Calculated properties

ωB97X-D3(BJ) run on the gas-phase oxidative addition Pt(CH3)2(CO)2 + NH3 → PtH(CH3)2(NH2)(CO)2 finished: entropy of activation at 298 K and 1 bar (singlet pathway, from separated reactants) = -150.4 J/(mol K), ZPVE term in the enthalpy barrier for the singlet channel with respect to infinitely separated reactants = -4.0 kJ mol⁻¹
r²SCAN+rVV10 run on t-Hf0.5Zr0.5O2 (112) slab in vacuum (P42/nmc, 8 cation layers), indexing cell: 3.6 × 3.6 × 5.2 Å, cation order: alternating Hf/Zr planes, biaxial strain: +1.5%, adsorbates: none (remark: not checked against measurements) finished: parent-crystal energy at the film's strain, referenced to the bulk monoclinic P21/c phase at zero strain = 108.0 meV per cation
HSE06 on r²SCAN geometries run on amorphous InZnO_x (In/Zn = 1/1), In atom (bonded to 5 O at 2.03 to 2.28 Å), melt-quench model no. 1, without defects (remark: such values missed their lab check, which had only other elements; a learned potential made the glass; the sign means little, as η is near 1) finished: ¹¹⁵In NMR quadrupolar coupling parameter C_Q = -264 MHz
transition-state theory on rev-vdW-DF2//r²SCAN+rVV10 run on adsorbate-free Co(0001), reaction MoO2Cl* → MoO2* + Cl* (further dissociation; following MoO2Cl2 → MoO2Cl* + Cl*; the grafted Mo is bonded to four Co of the surface), 0.84 nm² surface cell (remark: not checked against measurements) finished: common logarithm of the reaction rate constant over the barrier (s⁻¹) at T = 100 °C = 3.3, common logarithm of the reaction rate constant over the barrier (s⁻¹) at T = 200 °C = 5.3, common logarithm of the reaction rate constant over the barrier (s⁻¹) at T = 300 °C = 6.6, common logarithm of the reaction rate constant over the barrier (s⁻¹) at T = 400 °C = 7.5
r2SCAN meta-GGA run on amorphous phase of In-Ga-Zn-O with 5:1:6 cation stoichiometry, In atom (bonded to 5 O at 2.08 to 2.29 Å) (the lower in coupling of 2 such), melt-quench model no. 1, without defects (remark: such values missed their lab check, which had only other elements; a learned potential made the glass) finished: ¹¹⁵In NMR quadrupolar coupling parameter C_Q = -184 MHz, electric-field-gradient (EFG) asymmetry η = 0.45
r²SCAN+rVV10//rev-vdW-DF2 run on an adlayer of Cp on Al/Sc-terminated Al3Sc(111), 1.16 nm² cell (remark: not checked against measurements) finished: adlayer formation energy per adsorbate at 0.9/nm², with gaseous CH4 and H2 as reference states = 5.09 eV, adlayer formation energy per adsorbate at 1.7/nm², with gaseous CH4 and H2 as reference states = 5.18 eV, adlayer formation energy per adsorbate at 2.6/nm², with gaseous CH4 and H2 as reference states = 5.28 eV
r2SCAN meta-GGA run on Σ57 (871)[-111] symmetric tilt grain boundary in bcc Mo (remark: this method missed its lab check) finished: grain boundary energy = 1.573 J/m², areal excess volume = 0.18 Å
rev-vdW-DF2//r²SCAN+rVV10 run on Cu(110) slab, initially bare, with O surface coverage of 5.6 atoms per square nanometre, removal of one surface atom as CuO(g), 0.72 nm² surface cell (remark: not checked against measurements; a rebuilt layer, which a real surface needn't reach; an upper bound) finished: E_removal (easiest site found, any ligands from the surface) = 5.67 eV
r²SCAN+rVV10 run on bare Si(100), with buckled dimers (p(2×2)), reaction SiH3Cl → SiH3* + Cl*, 1.18 nm² cell (remark: not checked against measurements) finished: adsorbed-product state energy with respect to the isolated reactants = -2.34 eV
r²SCAN+rVV10//rev-vdW-DF2 run on adsorbed CH2NH on Si-terminated NbSi2(10-12) (remark: the same calculation in rev-vdW-DF2 missed its lab check on binding energies) finished: harmonic ΔG_ads at 200 °C, 10 Pa = -0.73 eV, harmonic ΔG_ads at 300 °C, 10 Pa = -0.45 eV, harmonic ΔG_ads at 400 °C, 10 Pa = -0.18 eV
DFT (PBEsol) run on a 6-atom Rh cluster on TiN(111), with a full layer of O in the places of the next N, and H on one O in three, lowest form found, unreacted with the surface (remark: the same calculation in r2SCAN+rVV10 missed its lab check; a larger cell may hold a lower, longer shape; rests on an intact structure that is metastable against reacting with the surface; the program warned about an electronic state; an idealized termination) finished: cluster binding energy per atom vs. separated adatoms on the surface (positive = bound) = 1.61 eV, reaction energy for cluster(N) → cluster(N−1) + isolated adatom, all adsorbed = 2.42 eV, per-atom energy with the bulk metal as zero = 2.55 eV, mean adsorption energy per atom relative to free atoms (positive = exothermic) = 4.12 eV, energy to split into supported clusters of 4 and 2 atoms = 4.03 eV, energy to split into supported clusters of 3 and 3 atoms = 4.76 eV
rev-vdW-DF2 run on Ru(CH3NC(CH3)NCH2)* on Al-terminated RuAl(100) finished: net charge of the adsorbed species by Bader analysis = -2.62 e, adsorbate-induced work function change, one adsorbate per 1.07 nm² = -0.30 eV, highest harmonic wavenumber of the adsorbate = 3056 cm^-1
r2SCAN meta-GGA run on interstitially dissolved carbon at the asymmetric 64° boundary between (8 -9 1 12) and (3 2 -5 -18) facing planes in hcp ruthenium, site no. 66 of 106 in order of increasing energy from a machine-learning potential, 0.8 solutes per nm² finished: shortest carbon-ruthenium distance = 1.91 Å, net Bader charge of the C solute atom = -0.77 e, volume of the Voronoi polyhedron around the C solute = 10.1 Å^3
r2SCAN meta-GGA run on monoclinic HfO2, Ir(i), total magnetic moment 0 μB for q = +1 and 1 μB for q = 0 (remark: one charge is never the lowest (negative U); the host also self-traps holes; from an extrapolated curve; such barriers missed their lab check, and real ones can be far lower) finished: ΔE_b for h⁺ capture (Marcus), initial charge state 0 = 0.88 eV
LAK on r²SCAN geometries run on a-InGaZnO4 obtained at a quenching rate of 270 K ps⁻¹, O atom (bonded to 1 Ga and 3 Zn; 3.22 Å from the defect) at an O vacancy holding one H (charge -1; as H on metal; the missing O was bonded to 2 In and 1 Ga; nearest metals Zn at 1.5 Å, In at 1.9 Å, Zn at 2.1 Å, Zn at 2.6 Å and Ga at 3.0 Å) (remark: such values missed their lab check; a learned potential made the glass; metals trap two of the electrons, and in HSE06 such forms are almost never as stable as charge +1; includes a lasting rearrangement of the glass) finished: nuclear quadrupole coupling constant C_Q of ¹⁷O = -2.18 MHz
DFT (PBEsol) run on o-HfO2:Zr (Pca2₁, 25% of cations) with the dopants filling successive neighbouring cation planes stacked along [100], Hf24Zr8O64 periodic cell, no epitaxial constraint, relaxed lattice (remark: not checked against measurements) finished: mean electronic dielectric constant = 5.23
ωB97M-V//ωB97X-D3(BJ) run on gas-phase dissociative electron attachment e⁻ + VMe2 → VMe + CH3⁻ (remark: not checked against measurements) finished: thermochemical reaction threshold ΔE(0 K) = 2.41 eV
RPBE on rescaled rev-vdW-DF2 geometries run on subsurface interstitial N under the Pt(111) surface, 2.1 N atoms/nm², most stable site up to 2.15 Å deep (remark: the same calculation in rev-vdW-DF2 missed its lab check on pure metals) finished: incorporation energy of N with μ_N = E(NH3) − 3/2 E(H2) (gas-phase molecules, negative when exothermic) = 2.04 eV, energy referenced to nitrogen adsorbed on the surface = 0.72 eV
rev-vdW-DF2//r²SCAN+rVV10 run on β-Si3N4(0001) passivated by 6.0 NH2 and 6.0 NH per nm², etch step (*N)2SiF2 + NH3(g) → (*N)SiF2(NH2) + *NH (NH3 breaking the Si-N back bond; once the site has reacted with 1 HF; the site also has a dative bond to *NH2), 1.50 nm² surface cell (remark: r2SCAN+rVV10 missed its lab check on barriers; other bonds change too) finished: energy barrier for the back reaction = 1.58 eV
r2SCAN meta-GGA run on amorphous In-Zn oxide (In:Zn = 1:3), In atom (bonded to 5 O at 2.09 to 2.23 Å), defect-free, quenched sample 2 (remark: such values missed their lab check, which had only other elements; a learned potential made the glass) finished: ¹¹⁵In NMR quadrupolar coupling parameter C_Q = 262 MHz, electric-field-gradient (EFG) asymmetry η = 0.24
ωB97M-V//r²SCAN+rVV10 run on dried amorphous SiO2, with strained, exposed Si and 1.4 free OH per nm², reaction PH2(tBu) → PH2* + tBu* (opening one of the surface's Si-O bonds; PH2(tBu) = (tert-butyl)phosphine), 1.45 nm² cell (remark: not checked against measurements; one patch of a glass that a learned potential made; the slab has a lower form) finished: ΔE_rxn (separated reactants → adsorbed products, surface annealed) = -0.95 eV
CCSD(T)//ωB97X-D3(BJ) run on the gas-phase dissociative ionization e⁻ + SiHFBrI → SiHFI + Br⁺ + 2 e⁻ (remark: not checked against measurements) finished: thermochemical reaction threshold ΔE(0 K) = 15.65 eV
r²SCAN ΔSCF on r²SCAN+rVV10 geometries run on adsorbate-free Al(111), O atom (bonded to H and C, and to Al of the surface; donating an H bond to O) of intact adsorbed acetylacetone (enol), 0.91 nm⁻² coverage (remark: its lab check passed, but had no case like this) finished: oxygen 1s electron binding energy below the Fermi level after calibration against a single experimental peak = 532.99 eV
rev-vdW-DF2 run on SiI3CH3(ads) → SiI2CH3(ads) + I(ads) on hexagonal MoSi2(10-11) (Si termination) (remark: this method missed its lab check; the surface itself rearranges) finished: activation energy (E_a) relative to the adsorbed reactant state = 0.30 eV, E_a,app (from the gas-phase reactant) = -0.41 eV